Computed values

RuIn3 (P42/mnm), uniaxial [001] strain of +3%, laterally clamped by PET-OMAD-S (machine-learned potential) → E(ε) − E(0) 7.156 meV per atom, uniaxial stress (tension positive) 3.378 GPa
ordered Sn0.25Ge0.5Si0.25O2 (P2) by PBE → formation energy per atom -1.80 eV per atom
ordered Si0.5Ge0.5 (R3m), (0001) biaxial strain, ε = +0.5% by Tersoff (force field) → E(ε) − E(0) 0.660 meV per atom, mean in-plane stress (negative in compression) 0.986 GPa
RuCoSi2 (P4/mmm) by SevenNet-l3i5 (machine-learned potential) → volume per atom 12.1 A^3/atom
Ni2Ga2O5 (P63/mmc) by PBE+U → maximum site-projected spin moment 1.700 μ_B
PbSnO2 (P4/nmm), (001) biaxial strain, ε = -1.6% by PET-OMAD-S+D3(BJ) (machine-learned potential) → E(ε) − E(0) 4.506 meV per atom, mean in-plane stress (negative in compression) -2.648 GPa
Zr3GeO8 (Pmmm) by HSE06@PBE → computed energy gap 3.12 eV
NbNF (Pmn21) by r²SCAN → volume per atom 12.8 A^3/atom